DFT results

* ZnMgSe2 (P3m1, No. 156), under uniaxial strain of +0.5% in the [1-100] direction: GGA-PBE lowest optical phonon at the zone centre (negative if imaginary) 52.61 cm⁻¹, mean electronic relative permittivity 5.872, long-wavelength refractive index (mean over directions) 2.423
* Zn4MgO5 (R3m, No. 160): MACE-MPA-0+D3(BJ) (machine-learned potential) formation energy -1.82 eV per atom